At the rev-vdW-DF2 level, *Ru(OH) → *RuO + *H on the Al/Ru-terminated RuAl(110) facet (remark: this method missed its lab check) shows a reaction barrier measured from the adsorbed reactant of 1.06 eV.
According to r2SCAN+rVV10//rev-vdW-DF2, the reaction RhF6* → RhF5* + F* on Rh(111) precovered with 23.8 B per nm² (1.01 nm² cell) (remark: the same calculation in rev-vdW-DF2 missed its lab check on clean surfaces' barriers; the surface itself rearranges; the layer rearranges into a lower form than its reference; an adsorbed state may be short-lived; the layer has a lower arrangement that the search missed; counts from the reactant's rearranged layer; the slab's lower magnetic state isn't used) has a reaction barrier measured from the adsorbed reactant of 0.16 eV.
According to r2SCAN+rVV10//rev-vdW-DF2, the surface reaction Ru(dmpd)2* -> Ru(CH$_{3}$C(CH)CHC(CH$_{2}$)CH$_{3}$)(dmpd)* + H* over the (0001) facet of Ru precovered with 7.5 NH per nm² (1.59 nm² cell, dmpd: 2,4-dimethylpentadienyl) (remark: the same calculation in rev-vdW-DF2 missed its lab check on clean surfaces' barriers; the layer has a lower arrangement that the search missed) has a reaction barrier measured from the adsorbed reactant of 0.31 eV and an E$_{a}$,app (from the gas-phase reactant) of -0.23 eV.
At the rev-vdW-DF2 level, the surface reaction HCl(ads) → Cl(ads) + H(ads) on Al-terminated Ni$_{2}$Al$_{3}$(10$\bar{1}$1) (remark: this method missed its lab check) shows a reaction barrier measured from the adsorbed reactant of 0.01 eV and an E$_{a}$,app (from the gas-phase reactant) of -0.27 eV.